First-principles data

O diffusion along the (21-31) twin boundary in hcp Ru
functional: r²SCAN
remark: this method missed its lab check
migration barrier of the interstitial O (along [-12-1-3]): 0.60 eV
migration barrier of the interstitial O (in the plane, perpendicular to [-12-1-3]): 1.71 eV

O diffusion along the Σ9 (111)/(-1-15)[1-10] asymmetric tilt grain boundary in fcc Cu
functional: GGA-PBEsol
remark: the same calculation in r2SCAN missed its lab check
migration barrier of the interstitial O (along [1-10]): 0.20 eV
migration barrier of the interstitial O (along [11-2]): 1.53 eV

O diffusion along the coincidence interface of Ru(0001) with Si-terminated 3C-SiC(111), 4:3 coincidence cell, rotation angle 30°, SiC strained by 1.4% and 1.4%
functional: RPBE
remark: the same calculation in r2SCAN missed its lab check; an idealized interface
migration barrier of the interstitial O (along [2-1-10]): 1.49 eV
migration barrier of the interstitial O (along [01-10]): 1.49 eV

O diffusion along the coincidence interface of Rh(111) with Si-terminated 3C-SiC(111), matched at 4:3 surface cells, rotated by 30°, SiC strained by 0.7% and 0.7%
functional: RPBE
remark: the same calculation in r2SCAN missed its lab check; an idealized interface
migration barrier of the interstitial O (along [-101]): 1.62 eV
migration barrier of the interstitial O (along [1-21]): 1.62 eV